DFT results

According to rev-vdW-DF2, an ordered monolayer of the thiol C7H8S (R-SH → RS* + ½ H2, R = benzyl) on adsorbate-free Ag(111) surface (3.97 molecules per nm², 2 per cell) (remark: not checked against measurements) has a work function of the uncoated surface of 4.80 eV.
According to transition-state theory on PBEsol with r²SCAN+rVV10's prefactor, one Mo adatom on 0.25 ML I/Ru(0001) (remark: not checked against measurements; the added element's arrangement is assumed) has a rate per path of hopping in the easiest direction (25 °C) of 2200 s⁻¹, a rate per path of hopping in the easiest direction (100 °C) of 160000 s⁻¹, a rate per path of hopping in the easiest direction (250 °C) of 2e+07 s⁻¹ and a rate per path of hopping in the easiest direction (400 °C) of 2.9e+08 s⁻¹.
According to DFT-r2SCAN, a Zn atom (bonded to 4 O; 2.11 Å from the defect) at an O vacancy (charge 0; the missing O was bonded to 2 In and 2 Zn; nearest metals Zn at 2.1 Å, Zn at 2.2 Å, In at 2.3 Å, In at 2.6 Å and Zn at 3.3 Å) in amorphous ternary oxide containing indium and zinc in a mole ratio of 1 to 2 (remark: not checked against measurements; a learned potential made the glass; with the core hole its sign may differ) has an initial-state Zn 1s binding-energy shift (relative to its element's mean in the defect-free film) of 0.09 eV and an initial-state Zn 1s binding-energy shift (relative to the same atom without the defect) of -0.32 eV.
According to r²SCAN on r²SCAN+rVV10 geometries, a surface W atom (bonded to 10 W, and to N of the adsorbate; 0.1 Å above the adsorbate-free surface's top heavy atom) beside intact adsorbed trimethyl(pyrrolidino)silane on bare W(110) slab (coverage 0.88 per nm²) has a Bader charge of W (ground state) of 0.18 e and a Bader charge of W (with the core hole, counting its charge) of -0.39 e.